compound; space group; system; method; atomic volume [Å³/atom]
intermetallic LiMgIn2; F-43m; -; revPBE; 24.2
SiSn; P-3m1; -; PET-MAD-S 1.6 (machine-learned potential); 27.1
Hg2Cd3S2Te3; Cm; -1.5% biaxial strain in the (001) plane; PET-OMat-S (machine-learned potential); 31.8
Ga2In2SbAs3; R3m; -; DFT-r2SCAN; 27.2